{"compound": "amorphous In-Ga oxide (In:Ga = 1:5)", "system": "Ga atom (bonded to 5 O at 1.82 to 2.03 Å), defect-free, quenched sample 5", "method": "LAK on r²SCAN geometries", "remark": "such values missed their lab check; a learned potential made the glass", "NQCC C_Q for Ga-71 [MHz]": -12.4}
{"compound": "non-crystalline In–Ga–Zn oxide with [In]:[Ga]:[Zn] = 1:3:6", "system": "Ga atom (neighbours O at 1.83, 1.85, 1.88 and 2.00 Å; nearest metal Zn at 3.10 Å; 2.0 Å from the defect) at an O vacancy (charge +2; the missing O was bonded to 1 Ga and 3 Zn; nearest metals Ga at 2.0 Å, Zn at 2.1 Å, Zn at 2.7 Å, Zn at 2.8 Å and Ga at 3.4 Å)", "method": "HSE06 on r²SCAN geometries", "remark": "such values missed their lab check; a learned potential made the glass", "NQCC C_Q for Ga-71 [MHz]": 21.2, "electric field gradient asymmetry parameter": 0.41}
{"compound": "non-crystalline Ga2O3", "system": "Ga atom (bonded to 4 O; 3.31 Å from the defect) at an O vacancy holding one H (charge +1; as H on metal; the missing O was bonded to 3 Ga; nearest metals Ga at 1.7 Å, Ga at 2.1 Å, Ga at 2.3 Å, Ga at 3.3 Å and Ga at 3.3 Å)", "method": "DFT (r2SCAN)", "remark": "such values missed their lab check; a learned potential made the glass", "NQCC C_Q for Ga-71 [MHz]": -16.6, "electric field gradient asymmetry parameter": 0.10}
{"compound": "amorphous In-Ga-Zn oxide (In:Ga:Zn = 3:1:2)", "system": "Ga atom (bonded to 4 O; 3.58 Å from the defect) at an O vacancy with one H 2.0 Å away (charge -1; as H on metal; the missing O was bonded to 3 In; the metals nearest to the vacant site are In at 1.7 Å, In at 1.7 Å, In at 2.2 Å, Ga at 3.6 Å and Ga at 3.6 Å)", "method": "HSE06 on r²SCAN geometries", "remark": "such values missed their lab check; a learned potential made the glass; metals trap two of the electrons, and in HSE06 such forms are almost never as stable as charge +1", "NQCC C_Q for Ga-71 [MHz]": -10.0}
{"compound": "non-crystalline In–Ga–Zn oxide with [In]:[Ga]:[Zn] = 2:3:1", "system": "Ga atom (bonded to 4 O; 3.98 Å from the defect) at an O vacancy (charge 0; the missing O was bonded to 1 In and 2 Ga; nearest metals Ga at 1.5 Å, In at 1.9 Å, Ga at 2.4 Å, Ga at 3.3 Å and Ga at 3.7 Å)", "method": "DFT (r2SCAN)", "remark": "such values missed their lab check; a learned potential made the glass", "NQCC C_Q for Ga-71 [MHz]": 27.3, "electric field gradient asymmetry parameter": 0.40}
{"compound": "amorphous In-Ga-O with In:Ga = 3:1", "system": "Ga atom (neighbours O at 1.86, 1.87, 1.97 and 2.01 Å; H at 1.69 Å; nearest metal In at 3.19 Å; 1.69 Å from the defect) at an O vacancy holding one H (charge +1; as H on metal; the missing O was bonded to 3 In and 1 Ga; nearest metals Ga at 1.8 Å, In at 2.2 Å, In at 2.3 Å, In at 2.8 Å and Ga at 3.4 Å)", "method": "HSE06 on r²SCAN geometries", "remark": "such values missed their lab check; a learned potential made the glass", "NQCC C_Q for Ga-71 [MHz]": -18.7, "electric field gradient asymmetry parameter": 0.87}
{"compound": "amorphous In-Ga-Zn oxide (In:Ga:Zn = 4:1:1)", "system": "Ga atom (bonded to 4 O at 1.84 to 1.87 Å), defect-free, quenched sample 7", "method": "LAK on r²SCAN geometries", "remark": "such values missed their lab check; a learned potential made the glass", "NQCC C_Q for Ga-71 [MHz]": -17.8}
{"compound": "amorphous In-Ga-Zn oxide (In:Ga:Zn = 1:4:1)", "system": "Ga atom (bonded to 5 O at 1.88 to 2.00 Å), defect-free, quenched sample 8", "method": "r²SCAN with semicore states", "remark": "such values missed their lab check; a learned potential made the glass", "NQCC C_Q for Ga-71 [MHz]": 11.8}
{"compound": "amorphous Ga-Zn-O with Ga:Zn = 5:1", "system": "Ga atom (bonded to 4 O; 2.89 Å from the defect) at an O vacancy (charge +2; the missing O was bonded to 3 Ga; nearest metals Ga at 2.0 Å, Ga at 2.1 Å, Ga at 2.7 Å, Ga at 2.9 Å and Ga at 3.3 Å)", "method": "DFT (r2SCAN)", "remark": "such values missed their lab check; a learned potential made the glass; includes a lasting rearrangement of the glass", "NQCC C_Q for Ga-71 [MHz]": 14.4, "electric field gradient asymmetry parameter": 0.41}
{"compound": "amorphous Ga-Zn-O with Ga:Zn = 2:1", "system": "Ga atom (bonded to 4 O at 1.80 to 1.91 Å), defect-free, quenched sample 3", "method": "r²SCAN with semicore states", "remark": "such values missed their lab check; a learned potential made the glass", "NQCC C_Q for Ga-71 [MHz]": -22.0}
{"compound": "amorphous Ga-Zn-O with Ga:Zn = 1:1", "system": "Ga atom (bonded to 4 O at 1.81 to 1.91 Å), defect-free, quenched sample 4", "method": "r²SCAN with semicore states", "remark": "such values missed their lab check; a learned potential made the glass", "NQCC C_Q for Ga-71 [MHz]": 20.7}
{"compound": "amorphous In-Ga-O with In:Ga = 2:1", "system": "Ga atom (bonded to 5 O; 2.47 Å from the defect) at interstitial H (charge +1; as a hydroxyl; nearest metals Ga at 2.2 Å, Ga at 2.5 Å, In at 2.7 Å, In at 2.8 Å and Ga at 2.8 Å)", "method": "LAK on r²SCAN geometries", "remark": "such values missed their lab check; a learned potential made the glass", "NQCC C_Q for Ga-71 [MHz]": 20.8}
{"compound": "non-crystalline In–Ga–Zn oxide with [In]:[Ga]:[Zn] = 1:2:1", "system": "Ga atom (bonded to 4 O; 3.07 Å from the defect) at interstitial H (charge -1; as H on metal; nearest metals Zn at 1.6 Å, Ga at 1.9 Å, Ga at 3.0 Å, Ga at 3.1 Å and Ga at 3.2 Å)", "method": "DFT (r2SCAN)", "remark": "such values missed their lab check; a learned potential made the glass; usually not the lowest form at this charge", "NQCC C_Q for Ga-71 [MHz]": 22.8, "electric field gradient asymmetry parameter": 0.14}
{"compound": "amorphous Ga-Zn-O with Ga:Zn = 1:2", "system": "Ga atom (bonded to 4 O; 3.53 Å from the defect) at interstitial H (charge -1; as a hydroxyl; nearest metals Ga at 2.3 Å, Zn at 2.4 Å, Ga at 2.6 Å, Ga at 2.7 Å and Zn at 2.8 Å)", "method": "LAK on r²SCAN geometries", "remark": "such values missed their lab check; a learned potential made the glass; it may ionize in a larger cell; metals trap two of the electrons, and in HSE06 such forms are almost never as stable as charge +1; the sign means little, as η is near 1", "NQCC C_Q for Ga-71 [MHz]": -16.8}
{"compound": "non-crystalline In–Ga–Zn oxide with [In]:[Ga]:[Zn] = 1:3:2", "system": "Ga atom (bonded to 4 O; 3.41 Å from the defect) at an O vacancy with one H 2.5 Å away (charge -1; as H on metal; the missing O was bonded to 2 In, 1 Ga and 1 Zn; the metals nearest to the vacant site are In at 1.8 Å, In at 1.9 Å, Ga at 2.3 Å, Zn at 2.5 Å and Zn at 3.7 Å)", "method": "LAK on r²SCAN geometries", "remark": "such values missed their lab check; a learned potential made the glass; metals trap two of the electrons, and in HSE06 such forms are almost never as stable as charge +1", "NQCC C_Q for Ga-71 [MHz]": 14.0}
{"compound": "non-crystalline In–Ga–Zn oxide with [In]:[Ga]:[Zn] = 2:1:2", "system": "Ga atom (bonded to 5 O; 3.34 Å from the defect) at interstitial H (charge -1; as H on metal; nearest metals Zn at 1.6 Å, Ga at 1.8 Å, In at 2.8 Å, In at 3.1 Å and In at 3.3 Å)", "method": "DFT (r2SCAN)", "remark": "such values missed their lab check; a learned potential made the glass; usually not the lowest form at this charge", "NQCC C_Q for Ga-71 [MHz]": -16.3, "electric field gradient asymmetry parameter": 0.25}
{"compound": "non-crystalline In–Ga–Zn oxide with [In]:[Ga]:[Zn] = 2:1:1", "system": "Ga atom (bonded to 4 O and 1 H; to 5 O without the defect; 2.02 Å from the defect) at an O vacancy holding one H (charge -1; as H on metal; the missing O was bonded to 1 In and 2 Ga; nearest metals Ga at 1.9 Å, Ga at 2.0 Å, In at 2.3 Å, In at 3.0 Å and Zn at 3.5 Å)", "method": "HSE06 on r²SCAN geometries", "remark": "such values missed their lab check; a learned potential made the glass; it may ionize in a larger cell; metals trap two of the electrons, and in HSE06 such forms are almost never as stable as charge +1", "NQCC C_Q for Ga-71 [MHz]": 31.7}
{"compound": "non-crystalline In–Ga–Zn oxide with [In]:[Ga]:[Zn] = 2:1:3", "system": "Ga atom (bonded to 4 O; 3.58 Å from the defect) at an O vacancy holding two H (charge 0; as two H on metals; the missing O was bonded to 1 Ga and 3 Zn; nearest metals Zn at 1.9 Å, Zn at 2.0 Å, Zn at 2.5 Å, Ga at 3.2 Å and Zn at 3.3 Å)", "method": "DFT (r2SCAN)", "remark": "such values missed their lab check; a learned potential made the glass", "NQCC C_Q for Ga-71 [MHz]": 14.3, "electric field gradient asymmetry parameter": 0.35}
{"compound": "amorphous In-Ga-O with In:Ga = 1:2", "system": "Ga atom (bonded to 4 O; 3.04 Å from the defect) at interstitial H (charge -1; as H on metal; nearest metals Ga at 1.5 Å, Ga at 2.8 Å, Ga at 3.0 Å, Ga at 3.3 Å and In at 3.4 Å)", "method": "DFT (r2SCAN)", "remark": "such values missed their lab check; a learned potential made the glass; usually not the lowest form at this charge; the sign means little, as η is near 1", "NQCC C_Q for Ga-71 [MHz]": 20.2, "electric field gradient asymmetry parameter": 0.95}
{"compound": "amorphous In-Ga-O with In:Ga = 1:1", "system": "Ga atom (neighbours O at 1.82, 1.83, 1.88 and 1.90 Å; nearest metal Ga at 2.84 Å; 2.56 Å from the defect) at interstitial H (charge +1; as a hydroxyl; nearest metals Ga at 2.4 Å, Ga at 2.5 Å, Ga at 2.5 Å, Ga at 2.6 Å and In at 3.2 Å)", "method": "LAK on r²SCAN geometries", "remark": "such values missed their lab check; a learned potential made the glass", "NQCC C_Q for Ga-71 [MHz]": 18.6, "electric field gradient asymmetry parameter": 0.44}